compound & space group & case & theory & remark & electron effective mass [m_e] & measured \\
\hline
Sc₂InAlO₆ & R3 & (0001) in-plane biaxial strain of -1% & DFT-PBE & - & 0.47 & - \\
MgCdGe2O6 & R3 & - & DFT-PBE & - & 0.25 & - \\
Cd2Mg3S3Se2 & R3m & - & DFT (LDA) & - & 0.16 & - \\
Mo4SSe7 & Pm & +1% uniaxial strain along [100] & GFN1-xTB (tight binding) & doubtful: it relaxed to a cell whose proportions differ from the given one's by over 8% & 0.99 & - \\
GeSi3O8 & Cmmm & - & PBE+D3(BJ) & - & 0.42 & - \\
ScGe₂SbTe₅ & P3m1 & (0001) in-plane biaxial strain of +3% & rev-vdW-DF2 & doubtful & 0.21 & - \\
MgPb₄Se₃Te₂ & Cm & under +2.25% shear between [100] and [010] & DFT (LDA) & - & 0.20 & - \\
AgPO₂H₂ & C2/m & - & PBE+D4 & - & 0.73 & - \\
Sc2AsPO8 & I-4m2 & -0.75% biaxial strain in the (001) plane & DFT-PBEsol & doubtful & 0.90 & - \\
PbTi₂SnO₆ & P4mm & +1.5% equibiaxial strain in (110), other strain components zero & DFT-PBEsol & doubtful & 0.95 & - \\
La₂O₃ & Pbcn & - & DFT-r2SCAN & - & 1.65 & - \\
fresnoite (Ba₂TiSi₂O₈) & - & (001) in-plane biaxial strain of +4.5% & DFT-r2SCAN & doubtful & 3.04 & - \\
Cd₂P₂O₇ & C2/m & - & DFT-PBE & - & 0.40 & - \\
gamma-CuBr & - & +2% equibiaxial strain in (111), other strain components zero & DFT-PBE & - & 0.12 & unstrained CuBr (F-43m): electron mass = 0.28 m_e \\
Mg₂CdZn₂O₅ & R3m & - & DFT-PBE & - & 0.20 & - \\
Mo₄S₇Se & P3m1 & - & optB88-vdW & - & 0.65 & - \\